Crystal  Space group  Case  Theory  Result
3C-SiC  F-43m  interstitial Na atom (Na(i)), net charge +1 e  PBEsol  on-site force constant of Na (in any direction) 25.8 eV/Å²
AlN  -  Al-site Na (Na(Al)), net charge -2 e  r2SCAN  on-site force constant of Na (softest direction) 8.1 eV/Å²; on-site force constant of Na (intermediate direction) 10.4 eV/Å²; on-site force constant of Na (stiffest direction) 10.4 eV/Å²
β-Ga2O3  -  Ga-site Na (Na(Ga)), octahedral Ga site, -2 charge state  PBEsol  on-site force constant of Na (softest direction) 5.4 eV/Å²; on-site force constant of Na (intermediate direction) 8.7 eV/Å²; on-site force constant of Na (stiffest direction) 9.5 eV/Å²
c-BN  -  interstitial Na atom (Na(i)), net charge +1 e  PBEsol  on-site force constant of Na (in any direction) 44.0 eV/Å²
corundum (Al2O3)  -  Al-site Na (Na(Al)), net charge -2 e  HSE06  on-site force constant of Na (softest direction) 9.2 eV/Å²; on-site force constant of Na (intermediate direction) 15.1 eV/Å²; on-site force constant of Na (stiffest direction) 15.1 eV/Å²